Simulation summary

BaSrOTe (space group Pma2), 2/2 superlattice
functional: MACE-MPA-0+D3(BJ) (machine-learned potential)
B0: 37 GPa

LiLuPdGe (space group F-43m)
functional: DFT (PBEsol)
mh* (harmonic average over directions): 0.225 mₑ
polycrystalline shear modulus in the Voigt-Reuss-Hill approximation: 45.33 GPa
isotropic Young's modulus in the Voigt–Reuss–Hill (VRH) scheme: 118.5 GPa
elastic constant C11: 135.9 GPa
elastic constant C12: 86.00 GPa
elastic constant C44: 67.55 GPa

InSn (space group P-3m1), 2/2 superlattice
functional: hybrid DFT (HSE06)
computed band gap: 0.00 eV
observed: InSn (phase not stated): band gap = 0 eV (a metal, no gap)

Cr2Rh (space group Fd-3m)
functional: DFT (r2SCAN)
a: 6.627 Å
crystal density: 9.443 g/cm^3
average nearest-neighbor distance: 2.478 Å
average distance between Rh and its 16 nearest neighbours: 2.778 Å

BaSrCaIn2Sb4 (space group Cm), 1/1 superlattice
functional: TPSS
electronic DOS in a window of about ±0.4 eV centered on the Fermi energy: 0.229 states/eV per atom

AgGa3AsPSe2 (space group Pm), 2 + 2 superlattice
functional: PET-MAD-S 1.6 (machine-learned potential)
polycrystalline shear modulus in the Voigt-Reuss-Hill approximation: 27.75 GPa
isotropic Young's modulus in the Voigt–Reuss–Hill (VRH) scheme: 72.26 GPa
VRH Poisson's ratio: 0.302
aggregate compressional wave velocity VP: 4.335 km s⁻¹
transverse wave speed cT in a polycrystalline solid: 2.309 km s⁻¹
Debye temperature from elastic constants: 269.4 K

TiCoGe (space group Pnma)
functional: PET-OMat-S (machine-learned potential)
Debye temperature from elastic constants: 442.7 K

Y2Hf4C3N3 (space group P2/c), 2/2 superlattice
functional: DFT (PBEsol)
V/N: 12.7 Å3/atom

Mg2Co2Ga3 (space group C2/m)
functional: DFT (r2SCAN)
average distance between Co and its 10 nearest neighbours: 2.578 Å

NiPtAuZn (space group P4/mmm), 1 + 1 superlattice
functional: rSCAN
electronic DOS in a window of about ±0.4 eV centered on the Fermi energy: 0.686 states/eV per atom
spin polarization around the Fermi energy: -48.35 %
maximum local spin moment: 0.567 Bohr magnetons

NbSeS (space group P3m1), 3/3 superlattice
functional: rev-vdW-DF2
electronic DOS in a window of about ±0.4 eV centered on the Fermi energy: 0.538 states/eV per atom

ordered Mg0.75Zn0.25Se (space group P-43m)
functional: DFT (PBEsol)
B0: 52 GPa